Computed values

crystal & space group & system & functional & net magnetic moment [μB/atom] \\
\hline
FeCuCa2O3Se(100) surface & P4/nmm & thickness t = 9.5 Å & PBEsol & 0.52 \\